DFT results

According to ωB97M-V//ωB97X-D3(BJ), the gas-phase dissociation AsH2(OiPr)⁻ → AsH(OiPr) + H⁻ (remark: not checked against measurements; the ion is at best metastable) has a fragmentation energy at 0 K of 1.82 eV.
At the HSE06 on r2SCAN+rVV10 geometries level, perovskite PbTiO3 ((001) film at -3% biaxial strain, space group P4mm) (remark: not checked against measurements; functionals give different forms of the perovskite cell) shows a calculated bandgap energy of 3.0 eV.
According to PBEsol + Landauer transport, asymmetric Σ75 boundary between bcc Mo grains with (3 $\bar{4}$ 0) and (2 $\bar{1}$1 10) boundary planes, misorientation 52.2°, with an interstitial O atom (site ranked 27 of 142 from the most stable by a learned potential, 0.67 solute atoms per nm²) (remark: the same calculation in r2SCAN missed its lab check on pure metals' clean boundaries; the solute changed the boundary's structure) has an added area-specific resistance vs. the undoped boundary of 0.053 fΩ m², a resistance-area product of 0.959 fΩ m², a 1 − T̄ for electrons incident from the (3 $\bar{4}$ 0) grain (T̄ = mean transmission probability) of 54.2 %, a 1 − T̄ for electrons incident from the (2 $\bar{1}$1 10) grain (T̄ = mean transmission probability) of 53.5 % and an area-normalised Landauer conductance, G/A of 0.5614 ×10¹⁵ S/m².
According to transition-state theory on CCSD(T)//PBE0-D3(BJ), the gas-phase reaction SiMe4 + NH3 → SiMe3(NH2) + CH4 (remark: not checked against measurements; the barrier from the reactants' complex may be much higher) has a log10 of the rate per molecule in s⁻¹ at a co-reactant partial pressure of 100 Pa and 200 °C of -21.2, a log10 of the rate per molecule in s⁻¹ at a co-reactant partial pressure of 100 Pa and 300 °C of -16.8 and a log10 of the rate per molecule in s⁻¹ at a co-reactant partial pressure of 100 Pa and 400 °C of -13.8.
At the PBE0-D3(BJ) level, gaseous AlCl3(NCMe) (NCMe: acetonitrile) shows a central-atom-to-ligand Al-Cl distance of 2.107 angstrom, a central-atom-to-ligand Al-N distance of 1.969 angstrom, an intrinsic atomic orbital charge on the central Al of 0.98 e and a Q$_{Bader}$ of the central Al of 2.46 e.
According to r2SCAN+rVV10, the reaction Si-H + HF → Si-F + H2 of one molecule with one Si-H bond in Si-rich a-SiN:H with 13 at.% H (Si$_{52}$N$_{56}$H$_{16}$ model) (at one 1.48 Å bond picked as typical, with the attacked Si bonded to 1 H, 2 N and 1 Si, and the leaving H to 1 Si, with the molecule beside it, before it reacts) (remark: the glass is a bond-switching model) has an interatomic distance from the attacked Si center to the leaving-group H of 1.48 angstrom, a d(Si–F) between the attacked atom and the F from the molecule of 3.69 angstrom, a distance of the transferred hydrogen atom from the molecule's fluorine atom of 0.99 angstrom and an interatomic distance from the departing H to the transferring H of 2.65 angstrom.
According to PBEsol on r2SCAN geometries, La interstitial in a-TaN (relaxed from the largest voids, mean over sites) (remark: the same calculation in r2SCAN missed its lab check; a learned potential made the glass; other atoms move most in some hops; some hops end in hardly any well; single hops understate the barrier to diffusion) has a minimum single-hop barrier of 2.48 eV and a solution energy at the saddle point of the lowest-barrier hop, relative to bulk La of 1.77 eV.
At the one-shot HSE06 on r2SCAN+rVV10 orbitals and geometries level, a freestanding (010)-oriented monoclinic ZrO$_{2}$ (P21/c) thin film with a thickness of 6 cation layers (with 1 HF taken up on each face per 27 Å² cell) (remark: not checked against measurements; sensitive to the arrangement of H; the k-mesh can miss a band edge) shows an ionisation energy I (mean of top and bottom faces) of 8.63 eV, an E$_{ea}$ averaged over the two sides of 3.08 eV and a calculated bandgap energy (counting any surface states) of 5.5 eV.